cubic AlSb (aluminium antimonide) (F4̄3m, cubic), (110) slab, 19.6 Å slab by LAK => electron affinity 4.0 eV; vs experimental value: electron affinity 3.65 eV (single crystal, (110) face, photoelectric threshold minus gap)
orthorhombic Ta₂O₅ (ditantalum pentoxide) (Cmmm, orthorhombic), (010) slab, 6.5 Å slab by r²SCAN => electron affinity 3.5 eV; vs experimental value: Ta2O5 (phase not stated): electron affinity 3.3 eV
Sb2Se3 (Pnma), sheet, 2 layers by PBE+D3(BJ) => electron affinity 4.2 eV; vs experimental value: Sb2Se3 (Pnma): electron affinity 4.15 eV
rhombohedral ordered Ge₀.₂₅Si₀.₇₅ (R3m, rhombohedral), (112̄0) slab, H-terminated 7.8 Å slab by HSE06 => electron affinity 3.2 eV
GaSe (gallium monoselenide), atomically thin sheet by r2SCAN+D4 => electron affinity 3.5 eV
chalcopyrite cadmium silicon diarsenide, (110) slab, 4.2 Å slab by r²SCAN => electron affinity 4.4 eV; vs experimental value: CdSiAs2 (chalcopyrite, I-42d): electron affinity 3.85 eV
rhombohedral GaS (gallium monosulfide) (R3̄m, rhombohedral), atomically thin sheet, 2-layer by vdW-DF-C09 => electron affinity 3.7 eV
monoclinic CaCdI₄ (P2/m, monoclinic), atomically thin sheet, 4-layer by r2SCAN+rVV10 => electron affinity 4.0 eV